RhSn2 (Fm-3m, cubic), lattice fixed to that of PtSn2; DFT (PBEsol); density of states N(E) averaged over approximately E_F ± 0.2 eV 0.428 states/eV per atom; average band velocity magnitude at E_F 7.846 10⁵ m/s
Ta3TiVN5 (P3m1); r2SCAN meta-GGA; density of states N(E) averaged over approximately E_F ± 0.2 eV 0.281 states/eV per atom
ScNi5Al4 (P4/mmm, tetragonal); HISS+SOC; density of states N(E) averaged over approximately E_F ± 0.2 eV 0.349 states/eV per atom
BaPdRhGe2 (I-4m2, tetragonal), lattice fixed to that of BaCoRhGe2; DFT (PBEsol); density of states N(E) averaged over approximately E_F ± 0.2 eV 0.641 states/eV per atom; polarization-averaged intraband plasma energy 4.088 eV; intraband plasma energy for polarisation parallel to the basal plane 3.806 eV; bare c-axis plasma frequency ω_p,c 4.599 eV; ρ_0λ averaged over transport directions 14.16 10⁻¹⁶ Ω m²; resistivity–mean free path product in the basal plane 14.48 10⁻¹⁶ Ω m²
WNbMoAl (P4mm, tetragonal), lattice fixed to that of TiNbMoAl; DFT (PBEsol); density of states N(E) averaged over approximately E_F ± 0.2 eV 0.947 states/eV per atom; average band velocity magnitude at E_F 2.861 10⁵ m/s; polarization-averaged intraband plasma energy 4.125 eV; intraband plasma energy for polarisation parallel to the basal plane 4.208 eV; ρ_0λ averaged over transport directions 10.45 10⁻¹⁶ Ω m²; resistivity–mean free path product in the basal plane 10.25 10⁻¹⁶ Ω m²
Er2SbSe (R-3m, rhombohedral); HSE06 hybrid DFT; density of states N(E) averaged over approximately E_F ± 0.2 eV 0.351 states/eV per atom; spin polarization ratio near the Fermi energy -5.43 %; largest on-site spin moment 3.020 μ_B
Ba4PO (P2/m, monoclinic); r2SCAN meta-GGA; density of states N(E) averaged over approximately E_F ± 0.2 eV 0.816 states/eV per atom; polarization-averaged intraband plasma energy 1.861 eV; ρ_0λ averaged over transport directions 41.32 10⁻¹⁶ Ω m²
NiCu2Zn (P4/mmm, tetragonal); HISS; density of states N(E) averaged over approximately E_F ± 0.2 eV 0.212 states/eV per atom; average band velocity magnitude at E_F 9.072 10⁵ m/s